First-principles data

| compound | system | theory | remark | Mo 3d5/2 core-level binding energy (CLBE, Fermi-level reference, aligned to one measured peak) [eV] | XPS chemical shift of Mo 3d5/2 from the substrate component [eV] | Mo 3d5/2 core-level shift excluding final-state screening, relative to the same line of the substrate [eV] | final-state contribution to the Mo 3d5/2 core-level shift relative to the substrate peak [eV] |
|---|---|---|---|---|---|---|---|
| clean (110) surface of molybdenum | surface Mo atom (bonded to 10 Mo, and to 2 C of the adsorbate; 0.1 Å above the adsorbate-free surface's top heavy atom; one of 4 alike) beside reacted Hf(MeCp)2Me(OMe) (rearranged), surface concentration Γ = 0.65 nm⁻² | r2SCAN ΔSCF on r2SCAN+rVV10 geometries | its lab check passed, but had no case like this; other products may be lower | 227.69 | -0.20 | -0.10 | -0.10 |